zinc-blende gallium(III) phosphide (space group F4̄3m), S–O defect pair (S(P)–O(P)), charge +1, spin 1/2, about Cs symmetry, nucleus: P with 4 Ga at 2.34 to 2.37 Å, 6.03 Å from the atom with the most spin by r2SCAN on HSE06 geometries (remark: this charge is never the stable one; the isotropic part lacks core polarization) → isotropic hfcc a(³¹P) 24.0 MHz, ³¹P anisotropic hyperfine coupling constant b (A∥ = a + 2b) 4.37 MHz
4H-silicon carbide (space group P6₃mc), P–C defect pair (P(Si)–C(Si)), 4H polytype, charge 0, spin 1/2, on the quasi-cubic site of Si and the quasi-cubic site of Si, about C1 symmetry, nucleus: P with 4 C at 1.71 to 1.84 Å, part of the defect, 3.53 Å from the atom with the most spin by PBEsol on HSE06 geometries (remark: this charge is never the stable one; the isotropic part lacks core polarization; in a test radical the isotropic part was over 25% off the all-electron value) → isotropic hfcc a(³¹P) -6.93 MHz, ³¹P anisotropic hyperfine coupling constant b (A∥ = a + 2b) -0.49 MHz
zinc-blende InP (space group F-43m), C on P's site next to P on In's site, charge 0, spin 1/2, about Cs symmetry, nucleus: P with 4 In at 2.56 to 2.57 Å, 4.33 Å from the atom with the most spin by PBEsol on HSE06 geometries (remark: the isotropic part lacks core polarization; in a test radical the isotropic part was over 25% off the all-electron value) → isotropic hfcc a(³¹P) 90.7 MHz, ³¹P anisotropic hyperfine coupling constant b (A∥ = a + 2b) 7.01 MHz